{"formula": "first transition state in the aqueous cleavage of the Si-P bond of SiH2(OH)-PH2 (a cluster model of phosphorus-doped silicon) by NH2O⁻", "case": "3 further explicit waters, etchant at 1 mol/L, associative path; at this point: Si-O forms", "xc": "ωB97M-V/SMD//B3LYP-D4", "bond order (Wiberg) of the Si–P linkage to the departing fragment": 0.92, "IAO charge on the central Si atom [e]": 1.01, "q_IAO(leaving P) [e]": -0.20, "Wiberg index for the partially formed Si-O bond": 0.13}